## GeInTe2 (R-3m), +0.5% uniaxial strain along [1-100]
GGA-PBEsol results
V/N: 27.4 A^3/atom

## LaLu3O6 (Pmn21), +2% biaxial strain in the (100) plane
vdW-DF-cx results
computed bandgap: 2.42 eV

## Al2CdO6Sn (P-3m1)
r2SCAN+D3(BJ) results
lattice parameter along the a axis: 3.145 Å
length of lattice vector c: 13.47 Å
calculated density: 5.481 g/cm³
average nearest-neighbor distance: 1.901 Å

## Sc2Te3 (scandium(III) telluride) (R-3)
DD-r2SCANH+SOC results
computed bandgap: 0.67 eV

## Ag2AsK2PRb2 (Pm)
HSE results
formation energy from the elements: -0.39 eV/atom

## CaCuBN (P4/nmm)
GGA-PBEsol results
minimum optical phonon frequency ω_min at the Γ point (imaginary modes negative): 133.1 cm-1

## ordered Sr0.5Ca0.5N2 (C2)
optB88-vdW results
density of states N(E) averaged over approximately E_F ± 0.2 eV: 0.451 states/eV per atom

## Al3AuRu2 (Cmmm)
r²SCAN results
formation energy from the elements: -0.71 eV/atom

## CrVW (I4mm)
WC results
density of states N(E) averaged over approximately E_F ± 0.2 eV: 0.480 states/eV per atom
mean magnitude of the group velocity on the Fermi surface: 6.040 10⁵ m/s

## CuRuTi4 (P4/mmm)
GGA-PBEsol results
minimum optical phonon frequency ω_min at the Γ point (imaginary modes negative): 103.9 cm-1
basal-plane ρ_e-ph at 300 K: 17.02 μΩ-cm
phonon-induced electrical resistivity in the c direction at 300 K: 45.42 μΩ-cm
e-ph coupling constant: 0.280
electronic mean free path ℓ at 300 K: 6.856 nm

## RbCrTe2 (R3m)
r²SCAN results
magnetization M: 0.75 μB/atom

## CdIn2S4 (cadmium indium sulfide) (I-42m), +1.5% shear strain between [001] and [100]
HSE results
computed bandgap: 2.36 eV
expt.: unstrained CdIn2S4 (spinel, Fd-3m): band gap = 2.3 eV

## AuF6K2Na (Fm-3m)
SevenNet-0 (machine-learned potential) results
minimum optical phonon frequency ω_min at the Γ point (imaginary modes negative): -82.37 cm-1

## Cd3SeTe3Zn (R3m)
r²SCAN results
calculated density: 5.603 g/cm³
average nearest-neighbor distance: 2.722 Å
lattice parameter along the a axis: 4.478 Å
length of lattice vector c: 44.25 Å
mean distance between the zinc site and the 4 closest atoms: 2.652 Å

## Cu4In3O8Y (R-3m)
HSE results
computed bandgap: 2.15 eV

## AlAsB5P5 (Pm), +2% uniaxial strain along [010], other dimensions held
rMS-RPBEl results
computed bandgap: 0.30 eV